Computed values

AlSbO4 (P21), at 1.5 GPa by PET-OMat-S (machine-learned potential) => enthalpy with the P3121 phase taken as zero 45.87 meV atom⁻¹
t-Se, pressurized to 1.5 GPa by SCAN (remark: doubtful: it includes the strain energy of another functional's geometry) => enthalpy with the P3121 phase taken as zero -0.130 meV atom⁻¹
BPO4 (P21), pressurized to 15 GPa by PBE => enthalpy with the P3121 phase taken as zero 62.62 meV atom⁻¹
stishovite (SiO2) (P42/mnm), pressurized to 9 GPa by CHGNet 0.3.0 (machine-learned potential) => enthalpy with the P3121 phase taken as zero -38.12 meV atom⁻¹